Calculated properties

At the PBEsol (partly with r2SCAN force constants) + T-matrix and Boltzmann transport level, the Co_Ga defect in monoclinic gallium(III) oxide (oct. Ga site, uncharged, defect conc. 1E20/cm³) (remark: the same calculation in r2SCAN missed its lab check; the longest shear waves are probably too slow) shows a mean phonon-defect scattering rate at 1 THz (force-constant perturbation only) of 0.083 ns⁻¹.

At the ωB97M-V//ωB97X-D3(BJ) level, gaseous AlMe2(C2H4) (name: (ethylene)dimethylaluminium) (remark: not checked against measurements) shows an electron affinity E(optimized neutral) − E(optimized anion) of 1.27 eV.

At the r2SCAN on HSE06 geometries level, the V_Al defect in theta-aluminum oxide in C2/m (charge -1, spin 1, on the Al site with 4 O at a mean 1.77 Å, about C2h symmetry, nucleus: Al with 4 O at 1.75 to 1.80 Å, 4.33 Å from the atom with the most spin, mean of 4 alike) shows a ²⁷Al quadrupolar coupling constant of 5.36 MHz and a net spin within the atom's Voronoi cell of 0.000 electrons.

According to r2SCAN+rVV10, a free-standing ZrO2 slab (parent phase: polar orthorhombic Pca21, orientation: (100), cation layers: 4) (bulk polarization along c, pristine surfaces) (remark: not checked against measurements; it may have no barrier to the lower form; only metastable) has a polar displacement in the middle of the film as a fraction of the bulk value, along the bulk displacement direction of 66 %, an in-plane polar displacement of cations relative to anions at the film centre (magnitude) of 0.197 Å and a magnitude of the relative cation–anion displacement along the surface normal in the middle of the slab of 0.019 Å.

According to LAK on r2SCAN geometries, an O atom (bonded to 1 In, 1 Ga and 1 Zn at 1.80 to 2.32 Å) in amorphous In-Ga-Zn oxide (In:Ga:Zn = 2:3:1) (defect-free, quenched sample 1) (remark: such values missed their lab check; a learned potential made the glass) has a NQCC C_Q for ¹⁷O of -4.49 MHz.

At the rev-vdW-DF2 level, the band of the twist of NH2 bonded to Hf and Si (mixed with the wag of NH2 bonded to Hf and Si; 2 modes per cell) at the reacting site before the step N-HfCl3* + NH3 → N-HfCl2(NH2)* + HCl (earlier: HfCl4 binds at N-H and loses Cl as HCl) on β-phase Si3N4 (0001) surface with areal densities of 6.0 NH2/nm² and 6.0 NH/nm² (cell covering 1.5 square nanometres) (remark: not checked against measurements) shows an infrared band strength per cell for out-of-plane polarisation of 12 km/mol.

According to rev-vdW-DF2//r2SCAN+rVV10, the reaction Hf* + 4 F* + C2H6(g) → Hf vacancy + HfF3(C2H5)(g) + HF(g) at a top Hf atom (originally bonded to 5 F and 1 O) on amorphous HfO2 surface with an F coverage of 6.7 nm⁻² (simulation cell with a 1.19 nm² cross-section parallel to the surface) (remark: r2SCAN+rVV10 missed its lab check on which materials etch; one patch of a glass that a learned potential made; the surface is metastable, as it has a lower form) has an overall reaction energy per removed atom of 5.68 eV.

According to r2SCAN+rVV10, HfO2 in the polar orthorhombic Pca2_1 structure with Y replacing 6.25% of the cations and O vacancies on 1.56% (compensating) and 3.12% (uncompensated) of the O sites (zero stress, one Hf30Y2O61 SQS supercell, coherent switching path through the t-phase) (remark: an electronic state is unsure) has an average displacement of the anions with respect to the cations of 0.558 Å and a path-averaged Z* per anion of -1.95 e.